Computed values

Interstitial F next to interstitial H in alpha-quartz SiO2 in P3221 (charge +1, spin 1/2, about C1 symmetry, nucleus: H with 1 O at 1.01 Å, part of the defect, 4.11 Å from the atom with the most spin) was studied in r2SCAN on HSE06 geometries (remark: HSE06, which gave the structure, may spread the hole too far), where its isotropic ¹H hyperfine coupling a equals 1.32 MHz, its axial ¹H hyperfine coupling b (A∥ = a + 2b) equals 1.10 MHz and its net spin on the atom (in its Voronoi cell) equals 0.000 electrons.
Within transition-state theory with Eckart tunneling on ωB97M-V//ωB97X-D3(BJ), the gas-phase reaction Ru(C2H5)Cp(CO)2 + SiF(OSiH3)3 → RuCpF(CO)2 + Si(OSiH3)3(CH2CH3) (second reactant: a molecular model of a fluoride; surface modeled: silica) (remark: not checked against measurements; part of the path wasn't followed, so the barrier may be higher) is found to have a log10 of the reaction probability per collision (100 °C, high-pressure limit) of -33.6, a log10 of the reaction probability per collision (200 °C, high-pressure limit) of -28.1, a log10 of the reaction probability per collision (300 °C, high-pressure limit) of -24.5 and a log10 of the reaction probability per collision (400 °C, high-pressure limit) of -21.9.
one F atom on free-standing pristine monolayer 1H-WS2 (at the transition state for passing through) was studied in HSE06-D3(BJ) on r2SCAN+rVV10 geometries, where its net spin moment equals 1 μB and its calculated gap between the filled and empty levels at Γ (in a periodic sheet of 81 atoms) equals 0.84 eV.
a perovskite (SrTiO₃)_8 cell with 2 H inserted interstitially and 1 of the Sr sites left empty (min-energy config. found, stress = 0, SG Pm, axes a_pc ≤ b_pc ≤ c_pc) was studied in GGA-PBEsol (remark: not checked against measurements; the cell is polar, so this may be a frozen ferroelectric's response; omits the quantum motion that keeps real SrTiO3 non-polar; includes local shifts around the defects), where its ionic polarization from formal charges equals 20.9 μC/cm².
Within HSE, Cu at the Ga position (CuGa) in wurtzite gallium(III) nitride (charge +1, spin 3/2, about C3v symmetry, nucleus: Ga with 4 N at 1.94 to 1.96 Å, 5.2 Å from the atom with the most spin) (remark: the isotropic part lacks core polarization) is found to have a principal ⁶⁹Ga hyperfine value (smallest in size) of -2.81 MHz, a principal ⁶⁹Ga hyperfine value (middle in size) of -2.81 MHz and a principal ⁶⁹Ga hyperfine value (largest in size) of -3.03 MHz.
Within RPBE on rescaled r2SCAN geometries, a free-standing (111) nanofilm (thickness 1.1 nm) of metallic rhodium in Fm3̄m (slab of 5 atomic layers, ordered Cl adlayer (8 atoms/nm²) on the top surface, 300 K, transport along [12̄1]) (remark: not checked against measurements; the adsorbed atoms are so close that they probably repel and overlap; for the clean film: functionals differ widely on its moments) is found to have a ratio to the clean film's ballistic conductance (along the same crystal direction) of 0.850.
Within binary-encounter-Bethe (BEB) theory on Hartree-Fock orbitals with an ωB97M-V threshold, gaseous GeH(NH2)3 (name: triaminogermane) (remark: not checked against measurements) is found to have an electron-impact ionization rate coefficient (Maxwellian electrons, kT = 2 eV) of 2.8e-16 m³/s, an electron-impact ionization rate coefficient (Maxwellian electrons, kT = 3 eV) of 2.2e-15 m³/s, an electron-impact ionization rate coefficient (Maxwellian electrons, kT = 5 eV) of 1.4e-14 m³/s and an electron-impact ionization rate coefficient (Maxwellian electrons, kT = 10 eV) of 7.5e-14 m³/s.
Within r2SCAN+rVV10, the reaction SiH2Cl* → SiHCl* + H* (decomposition of an adsorbed fragment; the group's H moves to a surface Si atom that is three or more bonds from its site, and its Si atom bonds to a surface Si atom that is two bonds from its site) at the two atoms of one dimer (Si-SiH2Cl and Si-Cl) on otherwise clean Si(001)-2×1 with one P atom in the nearest top site of the same kind that isn't bonded to the site (2.36 nm² surface cell) (remark: a bare dimer is flat rather than buckled in some state; its electronic state is in doubt) is found to have a zero-point correction to the activation barrier of -0.09 eV.
An In atom (bonded to 6 O; 3.66 Å from the defect) at an O vacancy holding two H (charge 0; as two H on metals; the missing O was bonded to 1 In, 1 Ga and 2 Zn; nearest metals In at 1.9 Å, Zn at 2.4 Å, Zn at 2.4 Å, Ga at 2.7 Å and Zn at 3.4 Å) in amorphous oxide with a metal composition of In:Ga:Zn = 1:1:2 was studied in HSE06 on r2SCAN geometries (remark: such values missed their lab check, which had only other elements; a learned potential made the glass; includes a lasting rearrangement of the glass), where its quadrupole coupling C_Q of ¹¹⁵In equals 242 MHz.
Interstitial O in α-Al2O3 in R-3c (net spin 0 μB at charge 0 and 1 μB at charge -1) was studied in HISS (remark: one charge is never the lowest (negative U)), where its mass-weighted displacement ΔQ between the charge states (0/-1) equals 2.87 amu^½ Å and its largest displacement of an atom between the charge states (0/-1) equals 0.32 Å.
Within CCSD(T)//ωB97X-D3(BJ), gaseous TeOBr (name: bromooxotellurium) (remark: not checked against measurements; a ground state's spin is unsure) is found to have an adiabatic electron affinity of 2.31 eV and an anion vertical detachment energy of 2.36 eV.
the reaction N2H4* → 2 NH2* on Ru(0001) precovered with 1.3 PhEt per nm² (1.59 nm² cell, PhEt: ethylbenzene) was studied in optB88-vdW//rev-vdW-DF2 (remark: the same calculation in rev-vdW-DF2 missed its lab check on clean surfaces' barriers), where its activation barrier from the adsorbed reactant equals 0.24 eV and its reverse activation barrier from the separately adsorbed products equals 1.97 eV.
The reaction Ru(chd)(CO)3 → Ru(chd)(CO)2* + CO (Ru(chd)(CO)3 = tricarbonyl(1,3-cyclohexadiene)ruthenium) on amorphous Ta₂O₅ with 4.7 OH/nm² (at a gas pressure of 10 Pa, in a 1.27 nm² simulation cell) was studied in transition-state theory on optB88-vdW//r2SCAN+rVV10 (remark: r2SCAN+rVV10 missed its lab check on sticking probabilities; a lower path may exist; one patch of a glass that a learned potential made; the slab has a lower form), where its Arrhenius activation energy of the reaction from the adsorbed state (250 °C) equals 1.53 eV, its log10 of the rate constant of the reaction from the adsorbed state in s⁻¹ (250 °C) equals -1.7, its log10 of the reverse rate constant in s⁻¹ (250 °C) equals 10.4 and its log10 of the reaction probability per collision (250 °C) equals -9.0.
Within PBEsol on r2SCAN geometries, Sn impurity in ruthenium monoaluminide in Pm3̄m (element-rich limits at μ_i = μ_i(pure element) or where a vacancy formation energy reaches zero, other compounds neglected) (remark: the same calculation in r2SCAN missed its lab check; may not be converged with the cell's size; this route is in doubt) is found to have an equilibrium activation energy of diffusion by Ru vacancies, from its most stable site (Ru-rich) of 5.32 eV and an equilibrium activation energy of diffusion by Ru vacancies, from its most stable site (Al-rich) of 2.82 eV.
Within harmonic transition-state theory on r2SCAN+rVV10//rev-vdW-DF2, SiCl₂F₂* dissociation to SiClF₂* + Cl* on Si-terminated PtSi(011) (cell axes ordered b < a < c) (remark: the same calculation in rev-vdW-DF2 missed its lab check on barriers) is found to have a log10 of the forward rate constant in s⁻¹ (200 °C) of 7.1, a log10 of the forward rate constant in s⁻¹ (300 °C) of 8.0, a log10 of the forward rate constant in s⁻¹ (400 °C) of 8.6, a log10 of the backward rate constant in s⁻¹ (300 °C, per site at unit coverages) of -5.4 and a log10 of the reaction probability per collision from the gas (300 °C) of -5.1.
Within transition-state theory on HSE06-D3(BJ)//r2SCAN+rVV10, the reaction [C6H6N]* + MoO2Cl2 → Cl* + [C6H6N]MoO2Cl at a full inhibitor layer of aniline (bound by aniline + OH* → C6H6N* + H2O; 4.3 per nm²), less one molecule per cell, on amorphous InGaZnO4 with 6.9 OH per nm² (1.16 nm² cell, gas at 10 Pa) (remark: not checked against measurements; an unconfirmed saddle; in the adsorbed product the ligand only bridges to the surface; one patch of a glass that a learned potential made; the slab has a lower form; with estimated vibrations) is found to have a log10 of the reverse rate constant in s⁻¹ (400 °C) of 10.7.
Within HSE, Lu₂Ni₁₂As₇ in P6̄ (relaxed using the r2SCAN functional) is found to have a ballistic conductance per area (across the (0001) plane) of 0.428 ×10¹⁵ S/m², a ballistic conductance per area (across the (10-10) plane) of 0.195 ×10¹⁵ S/m², a ballistic conductance per area (across the (11-20) plane) of 0.197 ×10¹⁵ S/m² and a ballistic conductance per area (across the (10-11) plane) of 0.406 ×10¹⁵ S/m².
Within r2SCAN+rVV10, the reaction C3H9Si* + H2 → C3H10Si + H* at a full inhibitor layer of (dimethylamino)trimethylsilane (bound by SiMe3(NMe2) + H* → SiC3H9* + C2H7N; 2.5 per nm²) on amorphous HfO₂ with 6.7 OH/nm² (1.19 nm² supercell) (remark: one patch of a glass that a learned potential made) is found to have a length of the new H-O bond in the product of 0.96 Å.
Within LAK + a wind-force scattering model, the hop of a single Re impurity into an adjacent Nb vacancy in niobium metal in Im3̄m (jump vector (0.5, 0.5, 0.5) in fractional coordinates, jump length 2.86 Å) (remark: the same calculation in r2SCAN missed its lab check; its sign is often wrong in transition metals) is found to have an electron-wind coefficient K, the wind's effective charge times the resistivity (negative if pushed along the electron flow) (current along the jump) of 118 μΩ cm.
a layer of adsorbed CN on silicon-terminated Mo₃Si (110) (surface cell area 1.35 nm²) was studied in rev-vdW-DF2 (remark: not checked against measurements; the surface itself rearranges; at best metastable in rev-vdW-DF2), where its mean formation energy per adsorbate (11.8 per nm², against CH4(g), NH3(g) and H2(g)) equals 2.85 eV, its mean formation energy per adsorbate (12.6 per nm², against CH4(g), NH3(g) and H2(g)) equals 2.89 eV and its mean formation energy per adsorbate (14.8 per nm², against CH4(g), NH3(g) and H2(g)) equals 3.15 eV.
the reaction Al(CH3)3(g) + CoCl2(g) → CoAl(s) + 1/2 C2H6(g) + 2 CH3Cl(g) was studied in optB88-vdW//rev-vdW-DF2 (remark: this method missed its lab check, putting depositions too far uphill), where its electronic reaction energy equals -2.32 eV, its reaction free energy with each gas at 1 bar (200 °C) equals -1.98 eV, its reaction free energy with each gas at 1 bar (300 °C) equals -1.93 eV and its reaction free energy with each gas at 1 bar (400 °C) equals -1.87 eV.
Within PBEsol on rescaled r2SCAN geometries (VASP), substitutional Sn on the Sb sublattice at an anti-phase boundary on (110) in gallium(III) antimonide in F4̄3m (net charge -1, measured from its energy on the bulk site) (remark: not checked against measurements) is found to have a site energy (1.2 Å from the fault's middle, beside 3 Ga and 1 Sb) of -0.192 eV and a site energy (3.2 Å from the fault's middle, beside 4 Ga) of 0.019 eV.
dissociative electron capture by gaseous CrH₂ to give CrH⁻ and atomic hydrogen was studied in r2SCAN-D4//ωB97X-D3(BJ) (remark: not checked against measurements; a ground state's spin is unsure), where its thermochemical threshold energy at 0 K equals 1.70 eV.
Within PBE0-D3(BJ)//ωB97X-D3(BJ), gaseous Li(O2CH) (name: (formato)lithium) (remark: not checked against measurements) is found to have a vertical ionization energy of 10.41 eV and an adiabatic ionization energy (the cation is rearranged) of 9.21 eV.
Mn on Ga's site in beta-Ga2O3 in C2/m (charge +1, spin 3/2, on the Ga site with 6 O at a mean 2.00 Å, about Cs symmetry, nucleus: O with 2 Ga at 1.87 Å and 1 Mn at 1.89 Å, 1.89 Å from the atom with the most spin) was studied in r2SCAN on HSE06 geometries (remark: in a test radical the isotropic part was over 25% off the all-electron value), where its isotropic ¹⁷O hyperfine coupling a equals -1.45 MHz and its axial ¹⁷O hyperfine coupling b (A∥ = a + 2b) equals 2.47 MHz.
Within harmonic transition-state theory on r2SCAN+rVV10//rev-vdW-DF2, the loss of one H atom from adsorbed CH₂CCH to the Mo(110) surface, leaving CHCCH* and H* (remark: the same calculation in rev-vdW-DF2 missed its lab check on barriers) is found to have a log10 of the forward rate constant in s⁻¹ (200 °C) of 7.4, a log10 of the forward rate constant in s⁻¹ (300 °C) of 8.4, a log10 of the forward rate constant in s⁻¹ (400 °C) of 9.1 and a log10 of the backward rate constant in s⁻¹ (300 °C, per site at unit coverages) of 3.7.
an isolated C⁰–V⁰ atom pair (lowest potential curve found, separated-atom asymptote set to zero) was studied in scalar-relativistic LDA (remark: not checked against measurements), where its interaction energy (1.4 Å apart) equals -5.043 eV.
A neutral Ca atom on Ga's site in clean GaN(101̄0) surface (1.32 nm² surface cell) was studied in rev-vdW-DF2//r2SCAN+rVV10 (remark: r2SCAN+rVV10 missed its lab check; includes a rearrangement of the surface), where its segregation energy from the sixth atomic layer to the top atomic layer (negative if favourable) equals -2.48 eV.
the gas-phase ion-pair formation e⁻ + BF3(NHMe2) → BF3⁻ + HNMe2⁺ + e⁻ was studied in ωB97M-V//ωB97X-D3(BJ) (remark: not checked against measurements), where its thermochemical threshold energy at 0 K equals 9.96 eV.
Gd,Ga-codoped polar orthorhombic (Pca2_1) Hf₀.₅Zr₀.₅O₂ with Gd on 3.12% and Ga on 3.12% of the cation sites and compensating vacancies on 1.56% of the O sites (zero stress, one Hf₁₅Zr₁₅GdGaO₆₃ special quasirandom structure (SQS)) was studied in GGA-PBEsol (remark: not checked against measurements), where its lattice constant a equals 5.239 Å, its lattice constant b equals 5.044 Å and its lattice constant c equals 5.072 Å.
Within r2SCAN + spin-orbit coupling + Boltzmann transport with a constant mean free path, LuNi4B in P6/mmm (r2SCAN structure) (remark: the same calculation in r2SCAN missed its lab check; so anisotropic that a polycrystal's value can lie far from the mean) is found to have an apparent carrier density from the size of the mean Hall coefficient at 295 K of 29.1 ×10²² cm⁻³ and a Hall mobility at 295 K per nm of mean free path of 0.143 cm²/(V s).
Zr-Al divacancy in ZrAl in Cmcm was studied in r2SCAN + transition-state theory with r2SCAN vibrations (remark: this method missed its lab check on diffusion in compounds; a lower path may exist; uses lower magnetic states in which it wasn't relaxed), where its log10 of the defect's own diffusion coefficient in cm²/s at 300 °C (along b) equals -20.0.